crystal & functional & remark & activation barrier from the separately adsorbed reactants [eV] \\
\hline
surface reaction between Al(CH3)3Cl* and MoCl4* giving Al(CH3)2Cl* and Mo(CH3)Cl4* on molybdenum (110) & rev-vdW-DF2 & this method missed its lab check; a pose with a barely broken bond is lower; only an estimate, as no saddle converged; a reactant or product has no intact minimum; the top lies below the separated reactants or products & -0.50 \\
reaction RuCl2(CO)3* + H* → RuCl(CO)3* + HCl* on the Ru(0001) surface & r2SCAN+rVV10//rev-vdW-DF2 & the same calculation in rev-vdW-DF2 missed its lab check; only an estimate, as no saddle converged & 1.88 \\